{"compound": "the aqueous cleavage of the Si-N bond of Si(OH)3-NHSiH3 (a cluster model of silicon nitride) by two HF", "system": "3 further explicit waters, etchant at 1 mol/L, its parts already together, associative path", "method": "LC-ωPBE-D3(BJ)/SMD//B3LYP-D4", "remark": "this method missed its lab check; the change with temperature is unreliable; ωB97M-V's Si-N barriers are far below those from measured etch rates", "log10 of the reaction rate per bond in 1/s from the Eyring equation at 80 °C with the preassociated etchant complex at 1 M": 5.6}
{"compound": "Si-O bond breaking by NH3 in the water-solvated Si(OSiH3)2(CH3)-OSiH3 cluster model of a low-permittivity organosilicate", "system": "3 further explicit waters, etchant at 1 mol/L, associative path", "method": "PBE0-D3(BJ)/SMD//B3LYP-D4", "remark": "this method missed its lab check; the change with temperature is unreliable", "log10(k_Eyring/s⁻¹) per bond at 80 °C with 1 mol/L etchant": -8.5}
{"compound": "H3PO4-mediated aqueous Si–O bond hydrolysis in the Si(NH2)2(OH)-OSiH3 cluster model of SiO_xN_y", "system": "3 further explicit waters, etchant at 1 mol/L, associative path", "method": "LC-ωPBE-D3(BJ)/SMD//B3LYP-D4", "remark": "this method missed its lab check; the change with temperature is unreliable; probably overstates the barrier, as another protonated group would leave first", "log10(k_Eyring/s⁻¹) per bond at 80 °C with 1 mol/L etchant": 4.1, "log10(k_Eyring/s⁻¹) per bond at 160 °C with 1 mol/L etchant": 5.5}
{"compound": "the aqueous oxidation of the Ge-Si bond of Ge(GeH3)(SiH3)(OH)-SiH3 (a cluster model of SiGe) by H2O2", "system": "3 further explicit waters, etchant at 1 mol/L, multistep oxidation", "method": "ωB97M-V/C-PCM//B3LYP-D4", "remark": "this method missed its lab check; the change with temperature is unreliable; ωB97M-V's barriers for Ge and SiGe are far above those from measured etch rates", "log10(k_Eyring/s⁻¹) per bond at 80 °C with 1 mol/L etchant": -1.3}
{"compound": "aqueous-phase scission of the silicon–nitrogen bond in Si(CH3)(OH)2-NHSiH3 (a molecular model for SiCN) by the OH⁻ ion", "system": "3 further explicit waters, etchant at 1 mol/L, associative path", "method": "r2SCAN-D4/SMD//B3LYP-D4", "remark": "this method missed its lab check; the change with temperature is unreliable; ωB97M-V's Si-N barriers are far below those from measured etch rates", "log10(k_Eyring/s⁻¹) per bond at 80 °C with 1 mol/L etchant": 2.5}
{"compound": "oxidative attack of HO2⁻ on the Si–Si bond of the SiH2(OH)–Si(SiH3)3 cluster model of Si in water", "system": "3 further explicit waters, etchant at 1 mol/L, multistep oxidation", "method": "LC-ωPBE-D3(BJ)/SMD//B3LYP-D4", "remark": "this method missed its lab check; the change with temperature is unreliable", "log10(k_Eyring/s⁻¹) per bond at 80 °C with 1 mol/L etchant": 5.2}
{"compound": "H3PO4 attack on a B(OH)2-OB(OH)2 cluster representing B2O3 with B–O bond rupture in aqueous medium", "system": "3 further explicit waters, etchant at 1 mol/L, associative path", "method": "r2SCAN-D4/SMD//B3LYP-D4", "remark": "this method missed its lab check; the change with temperature is unreliable", "log10(k_Eyring/s⁻¹) per bond at 80 °C with 1 mol/L etchant": 5.3, "log10(k_Eyring/s⁻¹) per bond at 160 °C with 1 mol/L etchant": 4.8}
{"compound": "Si-O bond breaking by HF2⁻ in the water-solvated Si(CH3)(OH)2-OSi(OH)3 cluster model of a low-permittivity organosilicate", "system": "3 further explicit waters, etchant at 1 mol/L, associative path", "method": "PBE0-D3(BJ)/SMD//B3LYP-D4", "remark": "this method missed its lab check; the change with temperature is unreliable", "log10(k_Eyring/s⁻¹) per bond at 80 °C with 1 mol/L etchant": 4.0}
{"compound": "HF attack with Si–N bond breaking at the Si(OH)2-NH site of a Si(OH)2NH(SiH2NH)2 ring cluster representing silicon nitride in aqueous medium", "system": "3 further explicit waters, etchant at 1 mol/L, associative path", "method": "ωB97M-V/C-PCM//B3LYP-D4", "remark": "this method missed its lab check; the change with temperature is unreliable; ωB97M-V's Si-N barriers are far below those from measured etch rates", "log10(k_Eyring/s⁻¹) per bond at 80 °C with 1 mol/L etchant": 4.8}
{"compound": "H2SO4-aided reaction of Si(NH2)2F-NHSiH3 (SiN cluster model) with liquid water to break the Si-N bond", "system": "3 further explicit waters, etchant at 1 mol/L, its parts already together, associative path", "method": "r2SCAN-D4/SMD//B3LYP-D4", "remark": "this method missed its lab check; the change with temperature is unreliable; probably overstates the barrier, as another protonated group would leave first; ωB97M-V's Si-N barriers are far below those from measured etch rates", "log10 of the reaction rate per bond in 1/s from the Eyring equation at 80 °C with the preassociated etchant complex at 1 M": 2.4, "log10 of the reaction rate per bond in 1/s from the Eyring equation at 160 °C with the preassociated etchant complex at 1 M": 4.4}
{"compound": "the aqueous oxidation of the Si-Si bond of Si(BH3⁻)(SiH3)(OH)-SiH3 (a cluster model of silicon with boron) by H2O2", "system": "3 further explicit waters, etchant at 1 mol/L, one-step oxidation", "method": "ωB97M-V/C-PCM//B3LYP-D4", "remark": "this method missed its lab check; the change with temperature is unreliable", "log10(k_Eyring/s⁻¹) per bond at 80 °C with 1 mol/L etchant": -7.0}
{"compound": "Si–O bond scission by the F⁻ ion in water for the SiH2(OH)–OSiH3 cluster model of hydrogen silsesquioxane (HSQ)", "system": "3 further explicit waters, etchant at 1 mol/L, associative path", "method": "LC-ωPBE-D3(BJ)/SMD//B3LYP-D4", "remark": "this method missed its lab check; the change with temperature is unreliable; rough, as its top isn't a saddle", "log10(k_Eyring/s⁻¹) per bond at 80 °C with 1 mol/L etchant": 0.8}
{"compound": "Si-Si scission by OH⁻(aq) (Si model cluster: Si(OH)3-SiH3)", "system": "2 further explicit waters, etchant at 1 mol/L, associative path", "method": "ωB97M-V/C-PCM//B3LYP-D4", "remark": "this method missed its lab check; the change with temperature is unreliable", "log10(k_Eyring/s⁻¹) per bond at 80 °C with 1 mol/L etchant": 6.2}
{"compound": "the aqueous cleavage of the Si-O bond of Si(NH2)(OH)2-OSiH3 (a cluster model of silicon oxynitride) by HF with H3O⁺", "system": "3 further explicit waters, etchant at 1 mol/L, its parts already together, associative path", "method": "ωB97M-V/C-PCM//B3LYP-D4", "remark": "this method missed its lab check; the change with temperature is unreliable; probably overstates the barrier, as another protonated group would leave first", "log10 of the reaction rate per bond in 1/s from the Eyring equation at 80 °C with the preassociated etchant complex at 1 M": 8.0}
{"compound": "Si–Cl bond cleavage in SiCl2(OH)-Cl by H2O in aqueous solution", "system": "3 further explicit waters, in pure water, associative path", "method": "ωB97M-V/C-PCM//B3LYP-D4", "remark": "this method missed its lab check; the change with temperature is unreliable", "base-10 logarithm of the per-bond Eyring rate (s⁻¹) in neat water at 80 °C": 6.4, "base-10 logarithm of the per-bond Eyring rate (s⁻¹) in neat water at 160 °C": 6.2}
{"compound": "aqueous cleavage of the Sn-O bond of Sn(CH3)(OH)2-OSn(OH)2CH3 (a cluster model of a tin-oxo resist) by H2O2 (keeping its O-O bond)", "system": "3 further explicit waters, etchant at 1 mol/L, a path on which the metal first binds the new group", "method": "PBE0-D3(BJ)/SMD//B3LYP-D4", "remark": "this method missed its lab check; the change with temperature is unreliable; the metal has fewer neighbors than in many solids, so may react far more easily than its film; the metal may hold too few waters; ωB97M-V's barriers on metals are below measured ones; forms with a further bridge, which can be much lower, were left out", "log10(k_Eyring/s⁻¹) per bond at 80 °C with 1 mol/L etchant": 8.5}
{"compound": "oxidation by aqueous H2O2 of the Si-Si bond at a (100)-like Si(OH)2-Si edge site of the H-terminated Si10 cage model of silicon", "system": "3 further explicit waters, etchant at 1 mol/L, multistep oxidation", "method": "ωB97M-V/C-PCM//B3LYP-D4", "remark": "this method missed its lab check; the change with temperature is unreliable", "log10(k_Eyring/s⁻¹) per bond at 80 °C with 1 mol/L etchant": -1.5}
{"compound": "H3PO4-mediated Si–N bond cleavage in the Si(NH2)2(OH)-NHSiH3 cluster model of SiN_x in water", "system": "3 further explicit waters, etchant at 1 mol/L, associative path", "method": "r2SCAN-D4/SMD//B3LYP-D4", "remark": "this method missed its lab check; the change with temperature is unreliable; probably overstates the barrier, as another protonated group would leave first; ωB97M-V's Si-N barriers are far below those from measured etch rates", "log10(k_Eyring/s⁻¹) per bond at 80 °C with 1 mol/L etchant": 5.8, "log10(k_Eyring/s⁻¹) per bond at 160 °C with 1 mol/L etchant": 7.0}
{"compound": "cleavage of the Si–H bond in the SiGe cluster model Si(GeH3)(OH)2-H by aqueous F⁻", "system": "3 further explicit waters, etchant at 1 mol/L, associative path", "method": "PBE0-D3(BJ)/SMD//B3LYP-D4", "remark": "this method missed its lab check; the change with temperature is unreliable", "log10(k_Eyring/s⁻¹) per bond at 80 °C with 1 mol/L etchant": 1.3}
{"compound": "B(OH)2-OSi(OH)3 + HF2⁻ reaction in water (B–O cleavage, borosilicate glass cluster model)", "system": "3 further explicit waters, etchant at 1 mol/L, associative path", "method": "LC-ωPBE-D3(BJ)/SMD//B3LYP-D4", "remark": "this method missed its lab check; the change with temperature is unreliable; a lower path may exist", "log10(k_Eyring/s⁻¹) per bond at 80 °C with 1 mol/L etchant": 5.0}
{"compound": "wet-etch step in which aqueous F⁻ breaks the Ge-Si bond of the SiGe cluster model Ge(SiH3)3-SiH3", "system": "3 further explicit waters, etchant at 1 mol/L, direct path with no adduct", "method": "PBE0-D3(BJ)/SMD//B3LYP-D4", "remark": "this method missed its lab check; the change with temperature is unreliable; ωB97M-V's barriers for Ge and SiGe are far above those from measured etch rates", "log10(k_Eyring/s⁻¹) per bond at 80 °C with 1 mol/L etchant": -16.7}
{"compound": "aqueous cleavage of the Si-O bond of SiF3-OAs(OH)2 (a cluster model of arsenic-doped oxide) by HF with H3O⁺", "system": "3 further explicit waters, etchant at 1 mol/L, its parts already together, associative path", "method": "LC-ωPBE-D3(BJ)/SMD//B3LYP-D4", "remark": "this method missed its lab check; the change with temperature is unreliable", "log10 of the reaction rate per bond in 1/s from the Eyring equation at 80 °C with the preassociated etchant complex at 1 M": 5.8}
{"compound": "reaction of SiCl(OH)2-Cl with F⁻ in water that breaks the Si–Cl bond", "system": "3 further explicit waters, etchant at 1 mol/L, associative path", "method": "r2SCAN-D4/SMD//B3LYP-D4", "remark": "this method missed its lab check; the change with temperature is unreliable", "log10(k_Eyring/s⁻¹) per bond at 80 °C with 1 mol/L etchant": 7.5}
{"compound": "acetic acid-induced Sn–O scission in Sn(OH)3-OSn(OH)3 (a cluster mimicking SnO2) in aqueous medium", "system": "3 further explicit waters, etchant at 1 mol/L, a path on which the metal first binds the new group", "method": "PBE0-D3(BJ)/SMD//B3LYP-D4", "remark": "this method missed its lab check; the change with temperature is unreliable; the metal has fewer neighbors than in many solids, so may react far more easily than its film; the metal may hold too few waters; ωB97M-V's barriers on metals are below measured ones; forms with a further bridge, which can be much lower, were left out", "log10(k_Eyring/s⁻¹) per bond at 80 °C with 1 mol/L etchant": 5.1}